Simulation summary

Within PBEsol, neutral antisite lead on the mercury sublattice in PbSn2HgTe4 (P2/m) (pure-element reservoirs, 32-atom supercell) is found to have an E_form of -0.63 eV. Within r²SCAN, neutral antisite scandium on the indium sublattice (site 4 of 4) in ScIn4AlN6 (C2) (pure-element reservoirs, 36-atom supercell) is found to have an E_form of -3.53 eV.